Task: estimate the MS1 result for ordered NbVSi2As1.5P0.5 in I4mm.
Answer: density of states within about 0.4 eV of the Fermi level 0.224 states/eV per atom

Q: What does WC give for PbSn4HgSe6 in P2/m (under biaxial strain of +2% in the (010) plane)?
A: The density of states within about 0.4 eV of the Fermi level is 0.189 states/eV per atom.

Q: What does HSE06 give for Ag9Al5Si in R3?
A: The density of states within about 0.4 eV of the Fermi level is 0.195 states/eV per atom.

Task: estimate the HSE12s result for NiPdIn2 in Pmm2.
Answer: density of states within about 0.4 eV of the Fermi level 0.276 states/eV per atom

Task: estimate the PBEsol result for Ta3TiMn8Al4 in Pm-3m.
Answer: density of states within about 0.4 eV of the Fermi level 0.747 states/eV per atom, spin polarisation near the Fermi level -75.72 % and largest spin moment on one atom 1.259 μB

Task: estimate the vdW-DF2 result for Zr8Co3Cu in C222 (+0.5% biaxial strain in the (010) plane).
Answer: density of states within about 0.4 eV of the Fermi level 1.362 states/eV per atom, energy relative to the unstrained cell 0.192 meV/atom and mean in-plane stress, positive in tension 0.411 GPa

Q: What does r²SCAN give for MnFe14Si in Cmmm (uniaxial strain ∥ [100]: +2.25%, transverse dimensions constant)?
A: The density of states within about 0.4 eV of the Fermi level is 0.699 states/eV per atom, the spin polarisation near the Fermi level is -16.12 % and the largest spin moment on one atom is 2.609 μB.

Task: estimate the MN15-L result for ordered MoIn0.5Ga0.5O4 in Imm2 (at a pressure of 2.5 GPa).
Answer: density of states within about 0.4 eV of the Fermi level 0.194 states/eV per atom, spin polarisation near the Fermi level 99.36 % and largest spin moment on one atom 1.428 μB

Task: estimate the optB88-vdW result for Co6GaAl5 in Cmmm.
Answer: density of states within about 0.4 eV of the Fermi level 0.521 states/eV per atom

Q: What does r²SCAN give for PdSn3 in Cmce ((001) biaxial strain, ε_∥ = +1%, ε_⊥ = 0)?
A: The density of states within about 0.4 eV of the Fermi level is 0.361 states/eV per atom, the energy relative to the unstrained cell is 2.266 meV/atom and the mean in-plane stress, positive in tension is 1.572 GPa.

Q: What does PBEsol give for Sr2RuMnO6 in I4/m (remark: not the ground state)?
A: The density of states within about 0.4 eV of the Fermi level is 0.590 states/eV per atom, the spin polarisation near the Fermi level is 19.63 % and the largest spin moment on one atom is 2.252 μB.

Task: estimate the PBEsol result for ordered Cu2GeSe0.5S0.5Te2 in Cm.
Answer: density of states within about 0.4 eV of the Fermi level 0.297 states/eV per atom